First-principles data

crystal; symmetry; case; method; remark; isotropic ¹⁴N hfcc [MHz]; dipolar hyperfine coupling T of ¹⁴N (A∥ = A_iso + 2T) [MHz]; ¹⁴N nuclear quadrupole coupling constant [MHz]; N↑ − N↓ in the atom's Voronoi cell [electrons]
β-Si3N4; P63/m; O on N's site next to P on Si's site, charge -1, spin 1/2, on the N site with 3 Si at a mean 1.73 Å, about C1 symmetry, nucleus: N with 2 Si at 1.64 to 1.65 Å, 2.45 Å from the atom with the most spin; PBEsol on HSE06 geometries; this charge is never the stable one; 30.7; 4.33; -1.30; 0.102